DFT results

bare NiAl(110), surface Al atom (bonded to 6 Ni and 4 Al, and to Cl of the adsorbate; level with the adsorbate-free surface's top heavy atom; one of 2 alike) beside reacted SiMe2Cl2 (split into C2H6ClSi (on Al and Ni) and Cl (on Al and Ni)), coverage 1.08 per nm² / r2SCAN+rVV10 (remark: other products may be lower) / length of the shortest aluminum–nickel bond 2.43 Å / Al-Ni bond length (max) 2.58 Å / lower end of the Al–Al bond-length range 2.88 Å / largest bond length d(Al–Al) 2.96 Å / Al–Cl bond length to the adsorbate 2.31 Å